Computed values

crystal; case; method; result
germanium-I; B_{Ge}-Liᵢ associate, minimum-energy configuration at every charge state; HSE; "lowest eigenvalue of the elastic dipole tensor in charge state 0 (positive for lattice expansion) -7.9 eV; intermediate eigenvalue of the elastic dipole tensor in charge state 0 (positive for lattice expansion) -6.4 eV; P1 in the 0 charge state (elastic dipole principal values ordered P1 ≥ P2 ≥ P3, positive for dilatation of the crystal) -6.4 eV"
WCl₅ + PH₃ → W(PH₂)Cl₄ + HCl TS (protolysis, gas phase); along the doublet reaction coordinate; ωB97X-D3(BJ); "imaginary frequency ν‡ (absolute value) 703 cm-1; Hirshfeld fragment charge (first reactant) -0.12 e; net spin population on the first reactant fragment 1.01"